1. Hf5C4N (R-3m), point defect C_i (q = 0), 30-atom cell, from the pure elements: MACE-MPA-0 (machine-learned potential) defect formation energy 3.97 eV
2. SnZrS2Se2 (P3m1), point defect Sn_Se (q = 0) (next to 3 Sn), 24-atom cell, from the pure elements: SevenNet-0+D3(BJ) (machine-learned potential) defect formation energy 0.38 eV
3. 2H-SnS2 (P-3m1), point defect S_Sn (q = 0), under +1% of biaxial strain in the (0001) plane, 27-atom cell, Sn-rich: LDA defect formation energy 3.17 eV
4. NaHF2 (I4/mcm), point defect H_i (q = 0), 32-atom cell, from the pure elements: r2SCAN defect formation energy 5.27 eV
5. rock-salt InN (Fm-3m), neutral H interstitial, 32-atom cell, In-rich: PBE (remark: doubtful: it includes the strain energy of another functional's geometry) defect formation energy 1.32 eV
6. GeSi2 (P3m1), point defect v_Si (q = 0) (site 8 of 8), 36-atom cell, Ge-rich: MACE-MPA-0 (machine-learned potential) (remark: doubtful) defect formation energy 2.97 eV
7. Ti3Co3GeSi2 (P31m), point defect v_Ti (q = 0), 27-atom cell, from the pure elements: rSCAN (remark: doubtful: it includes the strain energy of another functional's geometry) defect formation energy 3.18 eV
8. In2GaPAs2 (P1), point defect In_Ga (q = 0) (next to 3 As and 1 P), 24-atom cell, from the pure elements: PBE defect formation energy 0.24 eV
9. ordered Sn0.5Si0.5O2 (Cmmm), point defect v_O (q = 0) (3-fold site), 24-atom cell, from the pure elements: PBEsol defect formation energy 3.88 eV
10. Sr4Bi3 (I-43d), point defect v_Sr (q = 0), 28-atom cell, Sr-rich: PBEsol defect formation energy 3.18 eV
11. ordered Sn0.5Ge0.5S0.5Se0.5 (Pm), point defect S_Se (q = 0) (next to 2 Ge and 1 Sn), 32-atom cell, from the pure elements: rVV10 defect formation energy -0.28 eV
12. ordered In0.5Ga0.5P (R-3m), point defect v_In (q = 0), 28-atom cell, from the pure elements: PBEsol defect formation energy 1.96 eV
13. SnGe (P3m1), neutral Sn vacancy (site 1 of 3), 24-atom cell, Ge-rich: LDA defect formation energy 2.65 eV
14. Na2MoO4 (Fd-3m), point defect v_Mo (q = 0), 28-atom cell, from the pure elements: vdW-DF (remark: doubtful: it includes the strain energy of another functional's geometry) defect formation energy 15.96 eV
15. Hf4C3N (R-3m), point defect N_C (q = 0) (site 2 of 2), 32-atom cell, from the pure elements: PET-OMAD-S (machine-learned potential) defect formation energy -2.28 eV
16. LaYAl2O6 (R32), neutral Y-on-La antisite, 40-atom cell, from the pure elements: PET-OMat-S (machine-learned potential) defect formation energy 0.01 eV